Calculated properties

With GGA-PBEsol, we obtain for Ni₇Pt₃Fe₄ (P4/mmm) an energy of formation of 0.0 eV per atom.